First-principles data

According to transition-state theory on RPBE//r²SCAN+rVV10, the reaction O-Si(SiCl3)Cl2* + H2O2 → O-Si(SiCl3)Cl(OOH)* + HCl (co-reactant's ligand exchange; following O-H* + Si2Cl6 → O-Si(SiCl3)Cl2* + HCl; the grafted Si is bonded to one O of the surface; SiCl3 = trichlorosilyl) on α-cristobalite SiO2(101) with 4.9 single silanols per nm² (1.63 nm² cell) (remark: r2SCAN+rVV10 missed its lab check on barriers) has a lg(r/s⁻¹) per vacant site for reaction from the gas phase at 100 °C and 1 Torr of -11.5, a lg(r/s⁻¹) per vacant site for reaction from the gas phase at 200 °C and 1 Torr of -8.9, a lg(r/s⁻¹) per vacant site for reaction from the gas phase at 300 °C and 1 Torr of -7.3 and a lg(r/s⁻¹) per vacant site for reaction from the gas phase at 400 °C and 1 Torr of -6.1.
At the harmonic transition-state theory on RPBE//rev-vdW-DF2 level, CCO* → C2* + O* on Al/Cu-terminated η2-CuAl(001) (axes b < c < a) (remark: the surface itself rearranges) shows a log10 of the forward rate coefficient in s⁻¹ at 200 °C of 0.6, a log10 of the forward rate coefficient in s⁻¹ at 300 °C of 2.7, a log10 of the forward rate coefficient in s⁻¹ at 400 °C of 4.1 and a log10 of the backward rate constant in site⁻¹ s⁻¹ at 300 °C and unit coverages of 0.5.
According to r2SCAN, F replacing O paired with Al replacing Mg in MgO (magnesium monoxide) (ground-state configuration in each charge state) (remark: not checked against measurements) has a P_min (q = 0), lowest principal value of the elastic dipole tensor P_ij (P > 0 for expansion) of 7.0 eV, an intermediate eigenvalue of the elastic dipole tensor in charge state 0 (positive for lattice expansion) of 7.2 eV and a highest principal component of the elastic dipole tensor, P_max (charge state 0, positive for expansion of the host) of 17.5 eV.
At the r²SCAN on HSE06 geometries level, Y replacing Hf paired with Al replacing Hf in HfZrO4 (hafnium zirconate) [Pc, No. 7] (polar orthorhombic phase, Hf and Zr in alternate (001) planes, charge -1, spin 1/2, about C1 symmetry, nucleus: O with 1 Al at 1.99 Å, 1 Hf at 2.06 Å, 1 Zr at 2.21 Å and 1 O at 2.29 Å, 2.29 Å from the atom with the most spin) (remark: this charge is never the stable one) shows a ¹⁷O quadrupole coupling constant of -3.40 MHz and a Voronoi atomic spin population ρ of 0.272 electrons.
At the r²SCAN on HSE06 geometries level, S replacing O paired with Ba replacing Hf in monoclinic hafnium(IV) oxide [P21/c, No. 14] (charge +1, spin 1/2, on the O site with 3 Hf at a mean 2.08 Å, about C1 symmetry, nucleus: Ba with 7 O at 2.34 to 3.36 Å and 1 S at 2.84 Å, part of the defect, 2.84 Å from the atom with the most spin) (remark: this charge is never the stable one; the sign means little, as η is near 1) shows an e²qQ/h of ¹³⁷Ba of -138 MHz.
According to HSE06 (partly with r²SCAN force constants) + T-matrix and Boltzmann transport, W replacing In in InP (indium monophosphide) (uncharged, spin moment 1 μ_B per defect, 1e20 defects per cm³) (remark: the same calculation in r2SCAN missed its lab check; leaves out scattering by the defect's spin or reorientation; from a small supercell, whose images affect the defect strongly) has a lattice contribution to thermal conductivity at room temperature including boundary scattering with L_b = 20 nm of 4.02 W/m·K, a lattice contribution to thermal conductivity at room temperature including boundary scattering with L_b = 100 nm of 9.37 W/m·K and a lattice contribution to thermal conductivity at room temperature including boundary scattering with L_b = 1000 nm of 20.3 W/m·K.
At the RPBE//rev-vdW-DF2 level, bond cleavage in SiI2N(CH3)2* yielding N(CH3)2* and SiI2* on the Sc/Si-terminated (010) facet of ScSi (axes chosen so that c < a < b) (remark: a reactant or product has no intact minimum; further bonds break past the saddle) shows an activation energy from the adsorbed reactant of 0.67 eV.
According to r²SCAN on PBEsol geometries, F randomly substituted for Ir in cubic Ir (iridium) [Fm-3m, No. 225] (defect-to-lattice-site ratio 2.9:100) (remark: many defects may have changed form on relaxing; not fully relaxed) has an electronic density of states at the Fermi energy, N(E_F) of 0.86 states/(eV atom).
According to PBEsol on r²SCAN geometries, an extra Mo atom in amorphous As2Se3 (Fermi level at mid-gap) (remark: the same calculation in r2SCAN missed its lab check; a learned potential made the glass; no lower charge was tried; the guest binds to a flaw of the glass in some cells) has a q of the most stable charge state of 0.00 e.
According to PBEsol, layered hexagonal AlN alloyed with Mg and Ti (16.7% and 16.7% of the cation sublattice, respectively), flat layers imposed (wz (0001) in-plane lattice, ε_∥ = -2%, 1 SQS, Al32Mg8Ti8N48) (remark: not checked against measurements) has an energy difference from the wurtzite film, E − E_film(wurtzite) of 372.0 meV per formula unit.
According to r2SCAN, Zn replacing Cu paired with Na replacing Cu in cubic Cu2O (red copper oxide) [Pn-3m, No. 224] (defect charge of -1) has a mean Bader charge on 2 O atoms at 1.7 Å from the defect centre of -1.16 e, a mean Bader charge on 2 Cu atoms at 2.9 Å from the defect centre of 0.53 e, a mean Bader charge on 2 Cu atoms at 3.0 Å from the defect centre of 0.51 e, a QTAIM charge of a single O atom 3.0 Å away from the defect centre of -1.13 e, a QTAIM charge of a single Cu atom 3.1 Å away from the defect centre of 0.52 e and a QTAIM charge of a single O atom 3.1 Å away from the defect centre of -1.13 e.
At the r2SCAN level, an O atom (bonded to 1 Ga and 3 Zn; 3.90 Å from the defect) at interstitial H (charge -1; as a hydroxyl; nearest metals Ga at 2.5 Å, Zn at 2.6 Å, Zn at 2.7 Å, Ga at 2.7 Å and Ga at 3.6 Å) in amorphous Ga-Zn oxide (Ga:Zn = 1:1) (remark: not checked against measurements; a learned potential made the glass; metals trap two of the electrons; includes a lasting rearrangement of the glass; without the cell's charged background, about 0.2 eV higher per unit of positive charge; with the core hole its sign may differ) shows an initial-state chemical shift of the O 1s binding energy from its mean in the defect-free film of 0.01 eV and an initial-state O 1s core-level binding energy shift relative to the same atom in the defect-free structure of 0.60 eV.
According to harmonic transition-state theory on optB88-vdW//rev-vdW-DF2, the elementary step MoOCl4* → MoCl4* + O* on the Si termination of tetragonal MoSi2(112) at 5.6 nm⁻² I precoverage (simulation cell of 1.24 nm² in the surface plane) (remark: the same calculation in rev-vdW-DF2 missed its lab check on clean surfaces' barriers; the barrier may be too high, as the path starts above the reactants' lowest state; the surface itself rearranges; the layer rearranges into a higher form than its reference, and a lower one may exist; the search may have missed a lower arrangement of the layer; any barrier to entering the layer is left out; may be too fast, as any rise to the separated fragments isn't counted) has a log10 of the reactive uptake coefficient at 300 °C, excluding site blocking by the layer of -6.5.
At the harmonic transition-state theory on optB88-vdW//rev-vdW-DF2 level, the elementary step AlClI* + * → AlI* + Cl* on NiAl(100) with Al termination (remark: the same calculation in rev-vdW-DF2 missed its lab check on barriers) shows a log10 of the forward rate coefficient in s⁻¹ at 200 °C of 10.1, a log10 of the forward rate coefficient in s⁻¹ at 300 °C of 10.5, a log10 of the forward rate coefficient in s⁻¹ at 400 °C of 10.8 and a log10 of the backward rate constant in site⁻¹ s⁻¹ at 300 °C and unit coverages of 6.7.
At the HSE06 ΔSCF on r²SCAN geometries level, a Ru interstitial in GaN (gallium mononitride) (charge 0, atom: Ru with 3 N at 1.82 to 2.25 Å and 6 Ga at 2.25 to 2.73 Å, part of the defect) (remark: such values missed their lab check, which had only other elements; the ground state's spin is unsure) shows a ΔE_B(Ru 3d) relative to Ru_Ga (q = +1) of -3.53 eV.
At the binary-encounter-Bethe (BEB) theory on G0W0 levels//ωB97X-D3(BJ) level, gaseous AlH2(NEtMe) (name: (ethylmethylamido)dihydridoaluminium) (remark: this method missed its lab check) shows a maximum total electron ionization cross section σ_max of 15.3 Å².
According to ωB97M-V//ωB97X-D3(BJ), gaseous Cr(C6H6)(CO)3 (name: (benzene)tricarbonylchromium) (remark: not checked against measurements; far from the other functionals; the double hybrid and the other functionals disagree) has an adiabatic ionization energy (AIE) of 6.70 eV.
According to binary-encounter-Bethe (BEB) theory on Hartree-Fock orbitals with an ωB97M-V threshold, gaseous F3NO (name: trifluoramine oxide) (remark: this method missed its lab check) has a maximum total electron ionization cross section σ_max of 5.54 Å².
According to rev-vdW-DF2, the reaction Ru(tmm)(CO)* → Ru(CO)* + tmm* on Al/Ru-terminated RuAl(110) (tmm: trimethylenemethane) (remark: this method puts whole depositions too far uphill) has a reaction energy at infinite separation of the adsorbed species of 0.67 eV.
According to PBEsol (partly with r²SCAN force constants) + T-matrix and Boltzmann transport, B on Ga's site in alpha-Ga2O3 [R-3c] (charge +4, B relaxed off the site, no free-carrier scattering, averaged over directions) (remark: the same calculation in r2SCAN missed its lab check on dopants that give free carriers; the defect's scattering is probably a little low; rough, as an atom is too loosely held to be harmonic) has a n_defect for a 10% reduction in κ_L at room temperature of 1e+19 cm⁻³ and a n_defect for a 50% reduction in κ_L at room temperature of 1.7e+20 cm⁻³.
At the RPBE level, phosphorus solute at the Σ3[1-10](112) symmetrical tilt grain boundary in body-centered cubic tungsten (1 solute atom per 0.74 nm²) (remark: only its sign in r2SCAN was checked against measurements) shows a change in Griffith work of interfacial separation per solute atom (Rice-Wang, negative if embrittling), solute kept at the site where cleavage finds it of -2.65 eV.
At the HSE06 on r²SCAN geometries level, an O atom (bonded to 1 In, 1 Ga and 1 Zn; 3.79 Å from the defect) at interstitial H (charge -1; as H on metal; nearest metals Zn at 1.7 Å, Zn at 1.7 Å, Zn at 3.1 Å, Zn at 3.1 Å and Zn at 3.3 Å) in amorphous In-Ga-Zn oxide (In:Ga:Zn = 1:3:6) (remark: such values missed their lab check; a learned potential made the glass; usually not the lowest form at this charge) shows a ¹⁷O NMR quadrupolar coupling parameter C_Q of 5.73 MHz.
According to r²SCAN on HSE06 geometries, Zn on La's site in hexagonal La2O3 [P-3m1] (charge +2, spin 3/2, about C3v symmetry, nucleus: Zn with 4 O at 2.00 to 2.06 Å, part of the defect, 3.36 Å from the atom with the most spin) (remark: a lower, rearranged state exists; the ground state is unsure) has a quadrupole coupling constant of ⁶⁷Zn of 19.6 MHz and a Voronoi atomic spin population ρ of -0.009 electrons.
At the rev-vdW-DF2 level, CH3OH* → CH2OH* + H* on Mo(321) already carrying 3.6 × 10¹⁴ N(CH3)2/cm² (simulation cell of 1.11 nm² in the surface plane) (remark: this method missed its lab check on clean surfaces' barriers) shows an activation energy from the adsorbed reactant of 0.82 eV, an E_a,rev (from separately adsorbed products) of 1.04 eV, a transition-state energy referenced to the vapor-phase reactant of 0.45 eV and a TS energy shift, covered minus clean surface, gas-referenced of 0.83 eV.